DFT results

Calculations on Al on Hf's site next to La on Hf's site in monoclinic HfO2 in P21/c with HSE (remark: the host may rearrange around Al_Hf–La_Hf(0)) yield a binding energy E$_b$ (isolated defects minus complex) for neutral pair from neutral constituents of 2.10 eV.